DFT-r2SCAN predicts that Mg3Pd12Zn (P4/mmm, no. 123) has an Im ε_inter at ħω = 3 eV of 10 and an Im ε_inter at ħω = 5 eV of 4.5.
DFT-r2SCAN gives La4AuAl12 (Im-3m) an Im ε_inter at ħω = 3 eV of 16 and an Im ε_inter at ħω = 5 eV of 7.6.
DFT-r2SCAN predicts that TiPt4In (Cmcm, no. 63) has an Im ε_inter at ħω = 0.5 eV of 30, an Im ε_inter at ħω = 0.75 eV of 31, an Im ε_inter at ħω = 1 eV of 35, an Im ε_inter at ħω = 1.25 eV of 39, an Im ε_inter at ħω = 1.5 eV of 37 and an Im ε_inter at ħω = 2 eV of 33.
DFT-r2SCAN predicts that CaNb6Sn6 (P6/mmm, no. 191) has an Im ε_inter at ħω = 0.5 eV of 55, an Im ε_inter at ħω = 0.75 eV of 57, an Im ε_inter at ħω = 1 eV of 38, an Im ε_inter at ħω = 1.25 eV of 24, an Im ε_inter at ħω = 1.5 eV of 24 and an Im ε_inter at ħω = 2 eV of 19.
DFT-r2SCAN predicts that BaSi6 (Im-3m, no. 229) has an Im ε_inter at ħω = 3 eV of 33 and an Im ε_inter at ħω = 5 eV of 9.7.
DFT-r2SCAN predicts that rhombohedral Gd2Fe17 has an Im ε_inter at ħω = 0.5 eV of 86, an Im ε_inter at ħω = 0.75 eV of 53, an Im ε_inter at ħω = 1 eV of 35, an Im ε_inter at ħω = 1.25 eV of 28, an Im ε_inter at ħω = 1.5 eV of 23 and an Im ε_inter at ħω = 2 eV of 20.
DFT-r2SCAN predicts that Pt3Al5Si (C2/c, no. 15) has an Im ε_inter at ħω = 3 eV of 3.7 and an Im ε_inter at ħω = 5 eV of 7.7.
DFT-r2SCAN predicts that monoclinic RhBi2 has an Im ε_inter at ħω = 3 eV of 23 and an Im ε_inter at ħω = 5 eV of 7.1.
DFT-r2SCAN predicts that La2Zn3GaAl4 (P-4m2, no. 115) has an Im ε_inter at ħω = 0.5 eV of 62, an Im ε_inter at ħω = 0.75 eV of 45, an Im ε_inter at ħω = 1 eV of 39, an Im ε_inter at ħω = 1.25 eV of 32, an Im ε_inter at ħω = 1.5 eV of 27 and an Im ε_inter at ħω = 2 eV of 28.
DFT-r2SCAN gives TiFe6Si5 (Immm) an Im ε_inter at ħω = 3 eV of 24 and an Im ε_inter at ħω = 5 eV of 9.1.
DFT-r2SCAN predicts that Ni3Ge2S2 (R-3m) has an Im ε_inter at ħω = 0.5 eV of 64, an Im ε_inter at ħω = 0.75 eV of 36, an Im ε_inter at ħω = 1 eV of 26, an Im ε_inter at ħω = 1.25 eV of 27, an Im ε_inter at ħω = 1.5 eV of 24 and an Im ε_inter at ħω = 2 eV of 20.
DFT-r2SCAN gives ZrAu2Zn2 (Cmcm, no. 63) an Im ε_inter at ħω = 0.5 eV of 36, an Im ε_inter at ħω = 0.75 eV of 42, an Im ε_inter at ħω = 1 eV of 42, an Im ε_inter at ħω = 1.25 eV of 31, an Im ε_inter at ħω = 1.5 eV of 25 and an Im ε_inter at ħω = 2 eV of 20.